DFT results

Ni2GaSi in P4/mmm by PET-OMat-S (machine-learned potential) => formation energy from the elements -0.38 eV/atom
SrPbFeTaO6 in F-43m by DFT (r2SCAN) (remark: not the ground state) => lowest ω_opt(Γ) (< 0 if imaginary) -120.8 1/cm